Computed values

Task: estimate the rev-vdW-DF2 result for CH₂CN adsorbed on the Al-terminated NiAl(100) surface (remark: this method missed its lab check).
Answer: E_form (ref. CH₄(g), NH₃(g), H₂(g)) 1.19 eV

Q: What does r²SCAN give for F bound to the Nb vacancy in niobium diboride (P6/mmm, hexagonal) (1 B neighboring F, with off-lattice displacement of host B) (remark: the real crystal is probably full of vacancies, unlike this ideal one)?
A: The nearest F–B separation is 1.37 Å, the distance from F to the nearest ideal Nb lattice site (vacant) is 0.04 Å and the distance from F to the nearest B vacancy is 2.4 Å.

Q: What does transition-state theory with Eckart tunneling on ωB97M-V//ωB97X-D3(BJ) give for the vapor-phase conversion of Ga(C₂H₅)₃ and SiCl(CH₃)₃ into Ga(C₂H₅)₂Cl and Si(CH₂CH₃)(CH₃)₃ by exchange of ligands (remark: not checked against measurements)?
A: The log10 of the per-collision reaction probability at 100 °C in the high-pressure limit is -22.4, the log10 of the per-collision reaction probability at 200 °C in the high-pressure limit is -19.2, the log10 of the per-collision reaction probability at 300 °C in the high-pressure limit is -17.0 and the log10 of the per-collision reaction probability at 400 °C in the high-pressure limit is -15.5.

Task: estimate the ωB97M-V/SMD//B3LYP-D4 result for the acid hydrolysis of the Si–Br bond in Si(SiH₃)₃–Br (a cluster model of halogen-etched silicon) by H₃O⁺ in aqueous solution (no further explicit solvent waters, etchant at 1 M, direct pathway, no adduct) (remark: this method missed its lab check; with so few waters the barrier may be far off).
Answer: in vacuo electronic energy contribution to the free energy of activation at 25 °C 67.2 kJ/mol, implicit solvation contribution to the free energy barrier at 25 °C 97.9 kJ/mol, zero-point vibrational energy (ZPVE) contribution to the Gibbs energy of activation at 25 °C -4.0 kJ/mol, ΔH‡_thermal (25 °C, excl. ZPE) -2.6 kJ/mol and contribution of the entropy of activation to ΔG‡ at 25 °C (−TΔS‡) 40.2 kJ/mol

Q: What does HSE06 on r²SCAN+rVV10 geometries give for perovskite CaTiO3 with 1 La for Ca and 1 Sc for Ti in 8 formula units (one quasi-random cell, stress-free) (remark: not checked against measurements; the perovskite cell's tilts and polarity may come from its cation order)?
A: The E − 0.875 E(perovskite CaTiO₃) − 0.125 E(perovskite LaScO₃) is 21.1 meV per formula unit.

Task: estimate the rev-vdW-DF2 result for an ordered monolayer of the sulfonic acid C8H18O3S (R-SO3H → RSO3* + H*, R = octyl, H* on a surface anion) on bare tetragonal SrTiO3(001), TiO2-ended (4.95 molecules per square nanometre, with 3 in the computational cell).
Answer: n(gauche) for the tail bonds 0 per cell, mean number of surface anchoring bonds 1.33 per molecule and average length of the bonds between the molecule's oxygen and surface titanium 2.00 Å

Task: estimate the PBE0-D3(BJ)//ωB97X-D3(BJ) result for the gas-phase dissociative ionization e⁻ + Si(NMe2)(OEt) → Si(OEt) + NMe2⁺ (rearranged) + 2 e⁻ (remark: not checked against measurements).
Answer: thermodynamic threshold (T = 0 K) 9.69 eV

Task: estimate the r²SCAN result for a pair made of a H interstitial and a Ga-for-Sn substitution in rutile tin(IV) oxide (P4₂/mnm, tetragonal) (charge 0, Cs symmetry, local vibrational mode: the 3rd highest of 4, a bend or wag of H across its bond to O).
Answer: harmonic wavenumber shift Δν for ¹⁸O-for-¹⁶O substitution at one oxygen atom 0.98 Å from the defect's hydrogen -4.6 cm^-1